Computed values

Ge in Fd-3m, cubic, under a constant hydrostatic pressure of 8 GPa, in shear on (111) along [11-2], other stresses relaxed, stress and strain counted from the hydrostatic state by r2SCAN -> Ge–Ge distance for the most elongated Ge–Ge neighbor pair under 17.5% shear strain 2.415 angstrom, Ge–Ge distance for the most elongated Ge–Ge neighbor pair under 21% shear strain 2.419 angstrom, Ge–Ge distance for the most elongated Ge–Ge neighbor pair under 24.5% shear strain 2.424 angstrom, Ge–Ge distance for the most elongated Ge–Ge neighbor pair under 28% shear strain 2.430 angstrom